Q: What does r2SCAN ΔSCF give for a Ga atom (with a share of the trapped electrons; neighbours O at 1.87, 1.88 and 1.93 Å; nearest metal Ga at 2.41 Å; 3.5 Å from the defect) at interstitial H (charge -1; as a hydroxyl; nearest metals Ga at 2.3 Å, Ga at 2.5 Å, Ga at 2.6 Å, Ga at 2.7 Å and Ga at 2.9 Å) in amorphous In-Ga-O with In:Ga = 1:5 (remark: not checked against measurements; a learned potential made the glass; metals trap two of the electrons, and in HSE06 such forms are almost never as stable as charge +1; includes a lasting rearrangement of the glass; without the cell's charged background, about 0.2 eV higher per unit of positive charge)?
A: The Ga 2p core-level shift (CLS) from the mean Ga binding energy in the pristine film is -0.77 eV.

Task: estimate the r2SCAN molecular dynamics result for a primary Te recoil in Sb2Te3 (tetradymite structure, 6-fold coordinated by Sb, 140-atom supercell at 0 K, r2SCAN+rVV10 lattice constants, recoil ~3° from [11-20] and 45° from a bond direction, impact parameter 0.2 Å with the Te atom 4.3 Å ahead).
Answer: greatest distance of the primary recoil atom from its original site for an initial kinetic energy of 6.91 eV 1.83 angstrom, greatest distance of the primary recoil atom from its original site for an initial kinetic energy of 9.95 eV 2.21 angstrom, greatest distance of the primary recoil atom from its original site for an initial kinetic energy of 11.9 eV 2.35 angstrom, greatest distance of the primary recoil atom from its original site for an initial kinetic energy of 14.3 eV 2.49 angstrom, greatest distance of the primary recoil atom from its original site for an initial kinetic energy of 17.2 eV 2.89 angstrom and greatest distance of the primary recoil atom from its original site for an initial kinetic energy of 20.6 eV 3.67 angstrom

Task: estimate the DFT (PBEsol) result for polar Pca2₁ ZrO2 containing Be on 3.12% of cation sites together with compensating O-site vacancies on 1.56% of O sites ((001) layer under equibiaxial strain of +2%, one Zr31BeO63 special quasi-random cell, domain-wall-free switching through Pbcm with oxygen displaced across the cation layers) (remark: the same calculation in r2SCAN+rVV10 missed its lab check; real films switch at far lower fields).
Answer: forward-switching intrinsic Ec, from the steepest gradient of the energy–polarization path 21.2 MV/cm and backward intrinsic coercive field (maximum-slope estimate from the switching path) 12.6 MV/cm

Q: What does r2SCAN meta-GGA give for a tantalum dopant on a zirconium site next to a zirconium vacancy defect (Ta(Zr)–Vac(Zr)) in m-ZrO2 (charge state -3)?
A: The q_Bader(O) for one atom 3.2 Å from the defect center is -1.30 e, the q_Bader(O) for one atom 3.3 Å from the defect center is -1.36 e, the q_Bader(Zr) for one atom 3.3 Å from the defect center is 2.63 e, the q_Bader(O) for one atom 3.4 Å from the defect center is -1.35 e, the q_Bader(O) for one atom 3.5 Å from the defect center is -1.27 e and the q_Bader(Zr) for one atom 3.6 Å from the defect center is 2.60 e.

Task: estimate the ωB97M-V//ωB97X-D3(BJ) result for the gas-phase dissociative ionization e⁻ + SbH2(OSiMe3) → SbH2 + OSiMe3⁺ (rearranged) + 2 e⁻ (remark: not checked against measurements).
Answer: thermochemical threshold at 0 K 9.32 eV

Q: What does ωB97X-V give for the product complex for the gas-phase ligand-exchange reaction ReCl5 + SiH(CH3)3 → ReHCl4 + SiCl(CH3)3 (triplet spin state)?
A: The Si-Cl bond distance (bond that forms during the reaction) is 2.15 angstrom and the Mayer bond order (MBO) of the Si–Cl bond created during the reaction is 0.85.

Q: What does r2SCAN+rVV10//rev-vdW-DF2 give for CH3 adsorbed on Si-terminated tetragonal WSi2(112) precovered with 4.8 CH3 per nm² (simulation cell of 1.24 nm² in the surface plane) (remark: the same calculation in rev-vdW-DF2 missed its lab check on clean surfaces)?
A: The E_ads (negative if bound) is -1.36 eV and the change in adsorption energy relative to the clean surface (positive = weaker binding) is 1.50 eV.

Q: What does r2SCAN meta-GGA give for a calcium dopant on a cadmium site (Ca(Cd)) in zinc-blende CdS?
A: The Bader charge on Ca for defect charge state q = 0 is 1.51 e.